Computed values

| compound | system | theory | remark | result |
|---|---|---|---|---|
| amorphous SiO2 surface bearing 4.1 OH groups per nm² | reaction O-H* + Hf(OtBu)4 → O-Hf(OtBu)3* + tBuOH (Hf(OtBu)4 = tetrakis(tert-butoxo)hafnium) at a full inhibitor layer of acetic acid (bound by AcOH + OH* → C2H3O2* + H2O; 3.4 per nm²), less one molecule per cell,, 1.45 nm² supercell, gas pressure 10 Pa | transition-state theory on HSE06-D3(BJ)//r2SCAN+rVV10 | not checked against measurements; an unconfirmed saddle; one patch of a glass that a learned potential made; the separated products may be too high; the slab has a lower form; with estimated vibrations | log10 of the net turnover frequency in s⁻¹ at 150 °C, neglecting competing reactions 2.3; log10 of the net turnover frequency in s⁻¹ at 250 °C, neglecting competing reactions 0.6; log10 of the net turnover frequency in s⁻¹ at 350 °C, neglecting competing reactions -0.5 |
| a-Si3N4 surface bearing 4.3 NH2 groups and 4.3 NH groups per nm² | reaction N-H* + SiMe3(NHSiMe3) → N-SiMe3* + SiMe3(NH2) (SiMe3(NHSiMe3) = hexamethyldisilazane), 1.16 nm² supercell, gas pressure 10 Pa | transition-state theory on HSE06-D3(BJ)//r2SCAN+rVV10 | r2SCAN+rVV10 missed its lab check on sticking probabilities; its edge-sharing tetrahedra may be unusually reactive; one patch of a glass that a learned potential made; the slab has a lower form | log10 of the net turnover frequency in s⁻¹ at 150 °C, neglecting competing reactions -10.9; log10 of the net turnover frequency in s⁻¹ at 250 °C, neglecting competing reactions -9.2; log10 of the net turnover frequency in s⁻¹ at 350 °C, neglecting competing reactions -8.0; log10 of the net turnover frequency in s⁻¹ at 450 °C, neglecting competing reactions -7.2 |